DFT results

[HSE06] La2Te2HF [P-6m2]: incompressibility = 68 GPa
[HSE06] In3GaAl2As6 [Cm], +2.4% biaxial strain in the (001) plane, other dimensions held: strong optical absorption onset E_onset at 10 μm⁻¹ = 2.302 eV, reflectance at 589 nm = 32.29 %, n at 589 nm = 3.605, k at 589 nm = 0.299, n at 193 nm = 1.679, k at 193 nm = 2.654
[r2SCAN] V2PdCuS4 [P312]: heat of formation = -0.81 eV per atom
[r2SCAN] zirconium molybdenum silicide (ZrMoSi) [#62], (001)-plane biaxial strain: +1.5%, cell clamped out of plane: DOS within ~0.4 eV of E_F = 0.445 states/eV per atom, total energy per atom referenced to zero strain = 9.737 meV per atom, average in-plane stress (tensile positive) = 6.167 GPa
[r2SCAN] Ca4Zn2N2BiSb [#123]: heat of formation = -0.85 eV per atom
[SCAN] Pd3Ni3GeSi5 [#99]: calculated bandgap = 0.00 eV
[HSE06] UPSe [P4/nmm]: calculated bandgap = 0.00 eV
[PET-OMat-S (machine-learned potential)] SrCuO6I [#163], (0001)-plane biaxial strain: -3%, cell clamped out of plane: total energy per atom referenced to zero strain = 21.18 meV per atom, average in-plane stress (tensile positive) = -8.597 GPa
[HSE06] CoPdNi2Si4 [Pm], +3% biaxial strain in the (001) plane, other dimensions held: calculated bandgap = 0.00 eV
[BLYP] LaNiO6Cl [#149] (remark: not the ground state): net magnetization = 0.00 μ_B/atom
[PBEsol] Rh3Co13 intermetallic [#35]: longest Rh bond length in the first coordination shell = 2.636 angstrom
[r2SCAN] Au7Cu2 [P-31m]: volume = 16.4 Å^3/atom
[r2SCAN] lutetium platinum oxide (Lu2Pt2O7) [#227], (111)-plane biaxial strain: -3.6%, cell clamped out of plane: electron effective mass = 1.13 m_0
[WC] Fe5Pt4Ni intermetallic [#123]: net magnetization = 1.63 μ_B/atom
[CHGNet 0.3.0 (machine-learned potential)] lanthanum chromium aluminum oxide (La2CrAlO6) [#123], lattice fixed to that of Ac2CrAlO6: G_VRH = 68.01 GPa, Hill-averaged Young's modulus = 177.4 GPa, C11 = 249.2 GPa, C12 = 97.80 GPa, C13 = 108.7 GPa, C33 = 231.3 GPa
[vdW-DF2] mercury molybdenum fluoride (HgMoF6) [#166]: heat of formation = -2.36 eV per atom